First-principles data

## GaAl2Te3 (space group C2/m), light: sun, lifetime: 1, gap: HSE06, bands: semilocal
HSE06, with r2SCAN's spin-orbit correction results
theoretical band-gap energy (Eg) in the PV cell: 2.11 eV